Calculated properties

formula  symmetry  case  method  remark  vacuum work function [eV]
monoclinic Zr₂TiN₂  C2/m, no. 12  (010) facet, 4.6 Å thick film  HISS  -  3.09
TaGeTe₄  -  nanosheet  DFT-LDA  -  4.70
tetragonal VW₈  I4/mmm, no. 139  (100) facet, 18.8 Å thick film  HSE06 hybrid DFT  -  4.14
orthorhombic HfWSi  Pnma, no. 62  (100) facet, 13.8 Å thick film  DFT-LDA  -  3.66
TiCu4  Pnma  (001) surface, 12.8 Å film  r²SCAN+rVV10  -  4.88
ZrSn₂S₂Se₄  -  As atom occupying a Se lattice site (site 4 of 4) in a sheet, 1/12 substitution  SCAN+rVV10  doubtful  6.29
tetragonal Y₄ZnAl₃  P4/mmm, no. 123  (110) facet, 7.5 Å thick film  r²SCAN+SOC  -  3.67
tetragonal Sc₂PtSn  P4/mmm, no. 123  (110) facet, 6.9 Å thick film  vdW-DF  -  3.36
tetragonal CoCu₂  I4/mmm, no. 139  (001) facet, 5.5 Å thick film  GGA-PBEsol  -  4.82
tetragonal perovskite SrNbO₃  I4/mcm, no. 140  (100) facet, 11.3 Å thick film  N12  -  2.49
triclinic AuAsTe  P1̄, no. 2  (010) facet, 10.7 Å thick film  HSE06 hybrid DFT  -  4.26
orthorhombic UBC (uranium borocarbide)  Cmcm, no. 63  (100) facet, 9.0 Å thick film  HSE06 hybrid DFT  -  3.35